Calculated properties

ωB97X-D3(BJ) gives the bimolecular oxidative-addition reaction between Co(CO)$_3$(g) and HCl(g) producing CoHCl(CO)$_3$(g) (remark: the path may end in a higher isomer of the product) a reaction entropy at 298 K and 1 bar of -128.8 J/(mol K) and a zero-point contribution to the reaction enthalpy of 6.1 kJ/mol.
CCSD(T)//ωB97X-D3(BJ) gives the splitting of a free TaH$_2$F molecule into neutral TaH$_2$ and F fragments (remark: not checked against measurements; a ground state's spin is unsure) a bond dissociation energy at 0 K of 6.91 eV.
HSE06 on r²SCAN+rVV10 geometries gives Ca in place of Al at the 180° domain wall on (10-10) in wurtzite AlN (the zigzag inversion boundary IDB*, charge -1, one defect per 185 Å² of wall, wall moving held flat) (remark: not checked against measurements) a barrier for the same area of wall without the defect of 5.947 eV.
RPBE ΔSCF on r²SCAN+rVV10 geometries predicts that an S atom (bonded to H and C, and to Ir of the surface) of intact adsorbed MeSH on bare Ir(111) (coverage 0.98 per nm²) (remark: its lab check passed, but had no case like this) has a core-level S 2p3/2 binding energy (from the Fermi level, calibrated to one measured line) of 163.73 eV.
r²SCAN+rVV10 gives single Nb atom on suspended monolayer h-BN with a six-atom nanopore (one ring missing) (where it lands) (remark: this method missed its lab check) a distance from the sheet's mid-plane of 0.00 Å.
LDA gives wurtzite GaN with Sc on 8.33% of the cation sites ((0001) film at +1% biaxial strain, one quasi-random Ga44Sc4N48 cell) (remark: not checked against measurements) a lattice constant a of 3.212 Å and a lattice constant c of 5.119 Å.
r²SCAN-D4//ωB97X-D3(BJ) predicts that the gas-phase DEA pathway from Te(CF$_3$)Cl to the fragment anion CF$_3$⁻ and its neutral counterpart TeCl (remark: not checked against measurements) has a thermochemical threshold energy at 0 K of 0.42 eV.
ωB97X-D3(BJ) predicts that the protonolysis reaction HfI$_4$(g) + N$_2$H$_4$(g) → Hf(NH$_2$NH)I$_3$(g) + HI(g) has a Hf-N distance (new bond in the first product) of 1.99 Å, a Hf-N Mayer bond order (new bond in the first product) of 1.49, a Hirshfeld charge on the Hf in the first product of 0.47 e, a H-I distance (new bond in the second product) of 1.61 Å and a H-I Mayer bond order (new bond in the second product) of 0.99.
r²SCAN molecular dynamics gives the recoil ejection of F from the surface of Si(100)-(2×1) with F-saturated dimers (1 F on each dimer Si) (kick along the outward normal to the F atom, which has 1 F-Si bond to the surface and is outermost, 1.18 nm² cell at 0 K, one trajectory after a recoil of 6.914 eV) a greatest force pulling the F back of 4.15 eV/Å, a rise of the F at the greatest force of 0.53 Å, an angle of its flight from the normal (as the F comes clear) of 20 degrees, a kinetic energy of its lateral motion (as the F comes clear) of 0.08 eV, a kinetic energy of the slab (as the F comes clear) of 0.34 eV and a largest displacement in the slab (as the F comes clear) of 0.49 Å.
HSE06 ΔSCF on r²SCAN+rVV10 geometries gives a Cl atom (bonded to 2 Hf of the surface) of reacted Cl2 (split into Cl (on O) and Cl (on Hf)) on pristine monoclinic HfO$_2$($\bar{1}$11) (coverage 0.76 per nm²) (remark: its lab check passed, but had no case like this; other products may be lower) a core-level Cl 2p3/2 binding energy (from the vacuum level of the adsorbate-free surface, calibrated to one measured line) of 203.44 eV.
r2SCAN gives a carbon-on-oxygen substitution (C$_\text{O}$) in baddeleyite (O$_2$Zr) (charge +3, at a 3-fold site of O, C1 symmetry, atom: the defect's C, with 2 O and 3 Zr as neighbours) an on-site force constant (stiffest axis, with all other atoms held) of 31.4 eV/Å², an on-site force constant (middle axis, with all other atoms held) of 27.8 eV/Å² and an on-site force constant (softest axis, with all other atoms held) of 9.41 eV/Å².
ωB97M(2) with measured sublimation enthalpies and rev-vdW-DF2's formation energy of the solid gives the reaction 2 RuCl4(g) + 14 SiH3Cl(g) → Ru2Si3(s) + 11 SiCl2(g) + 21 H2(g) (remark: the same calculation in ωB97M-V missed its lab check) a reaction enthalpy at 298 K of 1.24 eV.
r2SCAN predicts that Pca2₁ ZrO$_2$ with 3.12% Zn on cation sites, compensated by vacancies on 1.56% of O sites (stress-free, one quasi-random Zr31ZnO63 cell, uniform polarization reversal with oxygen crossing the cation planes, through Pbcm) (remark: the same calculation in r2SCAN+rVV10 missed its lab check; real films switch at far lower fields) has an intrinsic coercive field from the path's steepest slope (forward) of 14.2 MV/cm and an intrinsic coercive field from the path's steepest slope (backward) of 14.2 MV/cm.
rev-vdW-DF2 predicts that C on P's site in free-standing monolayer phosphorene has a most stable charge with Fermi level in mid gap of 0.00 e.
r²SCAN+rVV10 predicts that a Si dangling bond (backed by two Si and one Ge, a model of the Pb1 centre) near the interface of SiO$_2$ on Si$_{0.75}$Ge$_{0.25}$(001) pseudomorphic to Si (1.0 Å into the Si0.75Ge0.25 from interface 1, total charge 0, reaction: Si-H + H′2 → Si-H′ + HH′) (remark: one path at one site in one model; the same calculation in HSE06 missed its lab check) has a forward barrier of 2.52 eV, a reverse barrier of 2.66 eV and a reaction energy (final less initial state) of -0.14 eV.
rev-vdW-DF2//r²SCAN+rVV10 predicts that the reaction Zr(OCH3)3* + F* → Zr vacancy + ZrF(OCH3)3(g) at a top Zr atom (originally bonded to 6 F) on beta-ZrF$_4$ (100) (1.54 nm² cell) (remark: not checked against measurements; a state may be metastable) has a desorption energy of the etch product of 3.17 eV.
scalar-relativistic r²SCAN predicts that an isolated pair of neutral Al and Ag atoms (lowest electronic state found, relative to the separate atoms) (remark: not checked against measurements) has an interaction energy (0.5 Å apart) of 1157.3 eV, an interaction energy (0.6 Å apart) of 660.1 eV, an interaction energy (0.7 Å apart) of 402.7 eV, an interaction energy (0.8 Å apart) of 255.6 eV, an interaction energy (0.9 Å apart) of 161.9 eV and an interaction energy (1 Å apart) of 100.9 eV.
rev-vdW-DF2 gives SiH$_3$CH$_3$/ScSi(010) (Sc/Si-terminated, axis convention c < a < b) a zero-point energy change on adsorption of -0.02 eV, a net Bader charge on the adsorbate of -0.81 e, a work function change on adsorption (one adsorbate per 1.16 nm²) of 0.57 eV and a highest harmonic wavenumber of the adsorbate of 3018 cm-1.
scalar-relativistic MP2 predicts that an isolated system of one neutral aluminum atom and one neutral germanium atom (lowest electronic state found, head-on collision, by centre-of-mass energy) (remark: not checked against measurements) has a distance of closest approach (at 1 eV) of 1.793 Å, a distance of closest approach (at 3 eV) of 1.680 Å, a distance of closest approach (at 10 eV) of 1.466 Å, a distance of closest approach (at 30 eV) of 1.198 Å, a distance of closest approach (at 100 eV) of 0.904 Å and a distance of closest approach (at 300 eV) of 0.688 Å.
r²SCAN+rVV10//rev-vdW-DF2 gives CH$_2$CO* + O* → CHCO* + OH* on W(110) (remark: not checked against measurements) a reaction energy (each species adsorbed separately) of 0.53 eV.
r²SCAN+rVV10 gives one Li atom on unsupported 1H-MoS$_2$ monolayer with three S columns removed around a single ring (remark: this method missed its lab check) a binding energy (at its deepest site, against the free atom, positive if bound) of 3.21 eV, an energy relative to the free atom (at the transition state for passing through) of -0.50 eV, an energy relative to bulk Li (at its deepest site) of -1.58 eV, an energy relative to bulk Li (at the transition state for passing through) of 1.13 eV, an energy relative to an adatom on the pristine sheet (at its deepest site) of -1.30 eV and an energy relative to an adatom on the pristine sheet (at the transition state for passing through) of 1.41 eV.
LDA predicts that Si-doped polar orthorhombic (Pca2_1) ZrO$_2$ with Si on 6.25% of the cation sites and uncompensated vacancies on 3.12% of the O sites (stress-free, one quasi-random Zr30Si2O62 cell, single domain, axis 1 the long one and 3 along the polarization as counted from fluorite) (remark: not checked against measurements) has a piezoelectric constant d33 of -3.0 pm/V, a piezoelectric constant d31 of -0.8 pm/V, a piezoelectric constant d32 of -1.7 pm/V, a piezoelectric constant d15 of -0.2 pm/V, a piezoelectric constant d24 of 10.5 pm/V and a piezoelectric constant d33,f of a clamped film (along c) of -3.94 pm/V.
r²SCAN+rVV10//rev-vdW-DF2 predicts that the reaction Ir(C2H4)2(Cp)* → Ir(cyclo[CCHCHCHCH])(C2H4)2* + H* on Al/Ir-terminated IrAl(110) (remark: this method puts whole depositions too far uphill) has a reaction energy (each species adsorbed separately) of -2.34 eV.
HSE06 on r²SCAN geometries gives an In atom (bonded to 6 O; 3.91 Å from the defect) at an O vacancy holding two H (charge +2; as one H on metal and a hydroxyl; the missing O was bonded to 3 In and 1 Ga; nearest metals Ga at 1.8 Å, In at 2.3 Å, In at 2.5 Å, In at 2.5 Å and Ga at 3.6 Å) in amorphous In-Ga-Zn oxide (In:Ga:Zn = 2:1:2) (remark: such values missed their lab check, which had only other elements; a learned potential made the glass) a quadrupole coupling C_Q of ¹¹⁵In of -136 MHz.
r²SCAN+rVV10 predicts that w-Al$_{0.75}$Sc$_{0.25}$N:B with B at 8.33% of cation sites ((0001) film at -3% biaxial strain, one quasi-random Al32Sc12B4N48 cell) has a volume per cation site of 21.33 Å³, a c/a ratio of 1.638, a mean internal parameter u of 0.3736 and a mean in-plane stress (positive if tensile) of -10.7 GPa.
binary-encounter-Bethe (BEB) theory on Hartree-Fock orbitals with an ωB97M-V threshold gives gaseous SbMe2(SMe) (name: (methanethiolato)dimethylantimony) (remark: not checked against measurements) an electron-impact ionization rate coefficient (Maxwellian electrons, kT = 2 eV) of 8.7e-16 m³/s, an electron-impact ionization rate coefficient (Maxwellian electrons, kT = 3 eV) of 5.6e-15 m³/s, an electron-impact ionization rate coefficient (Maxwellian electrons, kT = 5 eV) of 3.1e-14 m³/s and an electron-impact ionization rate coefficient (Maxwellian electrons, kT = 10 eV) of 1.4e-13 m³/s.
LC-ωPBE-D3(BJ)/SMD//B3LYP-D4 predicts that the aqueous cleavage of the Si-F bond of Si(OH)3-F by water (helped by NH4⁺) (3 further explicit waters, etchant at 1 mol/L, associative path) (remark: this method missed its lab check) has a Gibbs energy of the reactant complex relative to the separated reactants (25 °C) of 15.7 kJ/mol, a Gibbs energy of the first transition state relative to the separated reactants (Si-O forms, 25 °C) of 45.4 kJ/mol, a Gibbs energy of the first intermediate relative to the separated reactants (adduct, 25 °C) of 39.4 kJ/mol, a Gibbs energy of the second intermediate relative to the separated reactants (adduct, 25 °C) of 46.3 kJ/mol, a Gibbs energy of the third transition state relative to the separated reactants (Si-F breaks and 2 H transfers, 25 °C) of 73.8 kJ/mol and a Gibbs energy of the product complex relative to the separated reactants (25 °C) of 34.6 kJ/mol.
r2SCAN gives an O atom (bonded to 3 In and 1 Zn; 3.95 Å from the defect) at interstitial H (charge -1; as a hydroxyl; nearest metals Ga at 2.4 Å, In at 2.4 Å, Zn at 2.5 Å, Zn at 2.7 Å and In at 3.1 Å) in amorphous In-Ga-Zn oxide (In:Ga:Zn = 2:2:1) (remark: such values missed their lab check; a learned potential made the glass; metals trap two of the electrons, and in HSE06 such forms are almost never as stable as charge +1; includes a lasting rearrangement of the glass) a quadrupole coupling C_Q of ¹⁷O of -1.45 MHz and a field-gradient asymmetry η of 0.60.
LDA gives Hf$_{0.5}$Zr$_{0.5}$O$_2$ (polar orthorhombic, Pca2_1) co-doped with La on 6.25% and Ge on 3.12% of cation sites, with charge-compensating vacancies on 1.56% of the O sublattice (stress-free, one quasi-random Zr15Hf14La2GeO63 cell, uniform polarization reversal with the polar and spacer layers swapping roles) (remark: the same calculation in r2SCAN+rVV10 missed its lab check; includes an atom's hop to another site; real films switch at far lower fields) an intrinsic coercive field from the path's steepest slope (forward) of 15.1 MV/cm and an intrinsic coercive field from the path's steepest slope (backward) of 8.1 MV/cm.
a mean-field microkinetic model on r²SCAN+rVV10//rev-vdW-DF2 (worse than guessing on published processes) predicts that the Rh(acac)(CO)$_2$/HI/H$_2$ thermal ALD process for Rh on Rh(111) (doses: 10 Pa for 2 s then 100 Pa for 10 s then 100 Pa for 10 s, with 5 s purges, acac: acetylacetonate) (remark: this model missed its lab check; the model has no sink for the precursor's carbon, so any that stays limits growth; saturation is unsure, as dense layers rebuild the surface; the slab's lower magnetic state isn't used) has a lowest temperature of the ALD window (scanned from 50 to 400 °C) of 175 °C.
rev-vdW-DF2//r²SCAN+rVV10 gives the removal of one surface atom as ZnF2(g) on initially bare wurtzite ZnO(10-10), after replacing 3.0 O per nm² by 2 F each (1.34 nm² cell) (remark: not checked against measurements; an upper bound) a removal energy (at the easiest site found, with any ligands taken from the surface) of 3.53 eV.
LAK predicts that Ga$_2$Nb$_3$ [P4/mbm, tetragonal] (r2SCAN structure) has a mean Fermi velocity of 5.13 ×10⁵ m/s.